Simulation summary

LAK on r²SCAN geometries run on non-crystalline In-Zn oxide of metal composition In:Zn = 5:1, In atom (bonded to 5 O; to 6 O without the defect; 2.63 Å from the defect) at an O vacancy (charge +2; the missing O was bonded to 4 In; nearest metals In at 2.1 Å, In at 2.4 Å, In at 2.6 Å, In at 3.1 Å and In at 3.1 Å) (remark: such values missed their lab check, which had only other elements; a learned potential made the glass) finished: C_Q(¹¹⁵In) = 169 MHz
PBEsol ΔSCF on r²SCAN geometries run on 4H-silicon carbide, substitutional gallium on the silicon site complexed with a hydrogen interstitial (Ga_Si–H_i), 4H polytype, charge 0, on the Si site with 4 C at 1.89 to 1.90 Å, atom: C with 1 H at 1.10 Å and 3 Si at 1.87 to 1.89 Å, 1.1 Å from the defect (remark: such values missed their lab check; it made C-H's shift too negative) finished: C 1s BE shift referenced to the same crystallographic site in the pristine host = 0.49 eV, C 1s binding energy minus its site-averaged value in the defect-free lattice = 0.51 eV